Relaxed structures from a DFT study of the aqueous cleavage of the Si-O bond of Si(OSiH3)(OH)2-OH (a cluster model of SiO2) by water (helped by H3PO4); 3 further explicit waters

They can include metastable forms and fragments. Learned potentials proposed many of the starting structures.

The reactants' complex (17 H, 12 O, 1 P and 2 Si atoms, singlet), relaxed in B3LYP-D4 in a continuum of water:
32
pbc="F F F"
O -1.316 -0.257 -1.875
Si -1.91 0.934 -0.941
O -3.471 1.193 -1.366
O -1.169 2.356 -1.174
Si 0.056 3.243 -1.821
O -1.751 0.588 0.652
O 0.492 1.494 1.831
O 3.496 -0.781 -1.316
P 2.167 -0.691 -0.465
O 2.465 -1.447 0.863
O 1.985 0.832 -0.162
O 1.066 -1.286 -1.276
O -0.391 -3.421 -0.365
O 0.821 -1.119 2.75
O -1.512 -1.904 1.544
H -0.415 -0.618 -1.664
H -4.109 0.476 -1.232
H 0.925 3.745 -0.732
H 0.847 2.419 -2.764
H -0.538 4.393 -2.544
H -1.737 -0.362 0.958
H -0.412 1.309 1.469
H 0.503 2.422 2.111
H 4.291 -0.41 -0.892
H 1.777 -1.342 1.646
H 1.415 1.111 0.639
H 0.175 -2.709 -0.748
H -0.98 -3.691 -1.085
H -0.049 -1.459 2.425
H 0.725 -0.143 2.707
H -2.256 -2.339 1.987
H -1.192 -2.531 0.839

The products' complex (17 H, 12 O, 1 P and 2 Si atoms, singlet), relaxed in B3LYP-D4 in a continuum of water:
32
pbc="F F F"
O -0.646 0.869 -1.711
Si -1.393 -0.408 -1.04
O -0.394 -1.264 -0.074
O -1.993 -1.296 -2.256
Si -1.872 -1.82 -3.814
O 1.962 -1.947 -0.959
O 1.112 2.15 -0.122
O 0.283 1.359 2.403
P 0.789 0.046 3.123
O 2.294 -0.074 2.697
O -0.033 -1.15 2.508
O 0.663 0.043 4.596
O 3.02 0.273 0.206
O -2.253 1.565 2.21
O -2.627 0.005 -0.031
H -0.017 1.398 -1.153
H 0.498 -1.556 -0.448
H -3.145 -2.489 -4.165
H -0.748 -2.78 -3.929
H -1.638 -0.669 -4.718
H 2.468 -1.162 -0.637
H 1.258 3.104 -0.214
H 2.461 1.049 -0.052
H 0.817 2.002 0.806
H 2.547 0.04 1.724
H -0.171 -1.157 1.509
H 2.025 -1.917 -1.927
H 3.944 0.556 0.124
H -2.543 2.468 2.005
H -0.739 1.476 2.358
H -3.478 0.255 -0.424
H -2.451 1.033 1.404

An intermediate (17 H, 12 O, 1 P and 2 Si atoms, singlet), relaxed in B3LYP-D4 in a continuum of water:
32
pbc="F F F"
O 1.418 0.792 0.394
Si 0.595 0.045 1.613
O 1.307 -0.17 3.081
O -0.911 -0.477 1.28
Si -1.967 -1.735 1.26
O 1.275 -1.663 1.163
O -2.232 2.379 0.932
O -1.453 1.441 -3.652
P -1.176 0.818 -2.193
O -0.786 -0.628 -2.314
O 0.071 1.7 -1.719
O -2.397 1.143 -1.381
O -0.141 1.676 2.12
O 3.281 -0.459 -1.068
O 1.116 -2.137 -1.34
H 2.147 0.317 -0.094
H 1.165 0.523 3.742
H -3.321 -1.184 1.028
H -1.931 -2.441 2.564
H -1.625 -2.688 0.179
H 1.21 -1.93 0.172
H -1.011 1.988 1.611
H -2.289 1.928 0.034
H -0.777 1.21 -4.311
H 0.38 -1.566 -1.721
H 0.548 1.367 -0.909
H 0.463 2.436 2.163
H -2.236 3.331 0.751
H 2.665 -1.152 -1.391
H 3.499 0.075 -1.848
H 2.163 -1.893 1.483
H 0.949 -3.046 -1.63

An intermediate (17 H, 12 O, 1 P and 2 Si atoms, singlet), relaxed in B3LYP-D4 in a continuum of water:
32
pbc="F F F"
O 2.057 -0.46 2.862
Si 1.083 -0.278 1.538
O 1.403 0.941 0.425
O 0.081 -1.456 1.001
Si -1.3 -2.28 1.332
O 2.475 -1.291 0.517
O -1.923 1.699 0.942
O -1.912 0.75 -3.372
P -1.194 0.054 -2.118
O -0.685 -1.305 -2.488
O 0.026 1.066 -1.868
O -2.184 0.137 -0.985
O -0.138 0.585 2.415
O -0.762 3.499 -0.535
O 1.619 -2.367 -1.676
H 2.872 -0.968 2.741
H 1.035 1.801 0.683
H -1.039 -3.241 2.435
H -1.69 -3.031 0.119
H -2.401 -1.379 1.742
H 2.144 -1.699 -0.357
H -1.236 1.282 1.582
H -2.058 1.015 0.152
H -1.448 0.622 -4.216
H 0.768 -1.95 -1.986
H 0.589 0.876 -1.067
H 0.165 1.138 3.15
H -1.47 2.487 0.492
H -0.407 2.836 -1.163
H 0.015 3.96 -0.182
H 3.273 -0.782 0.295
H 2.244 -2.258 -2.409

An intermediate (17 H, 12 O, 1 P and 2 Si atoms, singlet), relaxed in B3LYP-D4 in a continuum of water:
32
pbc="F F F"
O 1.792 -0.603 2.554
Si 0.929 0.071 1.302
O 1.589 1.298 0.346
O -0.436 -0.662 0.767
Si -1.336 -1.827 0.065
O 2.01 -1.133 0.214
O -2.405 1.874 1.439
O -1.42 2.938 -3.118
P -1.128 1.979 -1.887
O -0.675 0.667 -2.409
O -0.067 2.74 -1.015
O -2.464 1.947 -1.084
O 0.028 1.205 2.247
O 1.854 -3.682 0.968
O 1.616 -0.74 -2.344
H 1.515 -0.279 3.424
H 2.32 1.062 -0.245
H -0.636 -2.437 -1.09
H -2.615 -1.235 -0.391
H -1.626 -2.892 1.059
H 1.964 -2.096 0.476
H -3.003 1.184 1.767
H -2.418 1.893 -0.044
H -1.805 3.804 -2.893
H 1.438 -1.545 -2.853
H 0.588 2.178 -0.48
H -1.492 1.612 1.759
H 0.53 1.962 2.581
H 1.423 -4.239 0.3
H 1.293 -3.765 1.756
H 1.857 -1.07 -0.781
H 0.778 -0.211 -2.391
